Calculated properties

Within rev-vdW-DF2, splitting of CH₂C(C)CH* into CH₂CC* and CH* on the (0001) face of ruthenium with preadsorbed oxygen at 3.9 × 10¹⁴ cm⁻² (in-plane cell area 1.02 nm²) (remark: not checked against measurements) is found to have a reaction energy with each species adsorbed separately of -0.27 eV. The reaction Me* + H* → CH4 (ligand's removal by adsorbed hydrogen; following CH4 → Me* + H*) on bare Mo(110) (1.12 nm² cell) was studied in RPBE//r2SCAN+rVV10 (remark: not checked against measurements), where its energy change of reaction, final state = separated products equals 0.24 eV, its surface reaction energy excluding product desorption equals 0.47 eV and its desorption energy of the gaseous product equals -0.23 eV.